Computed values

TaWC₂ in #187, (112̄0) surface plane, 5.9 Å thick layer by PET-MAD-S 1.6 (machine-learned potential) => surface energy 3.40 J/m2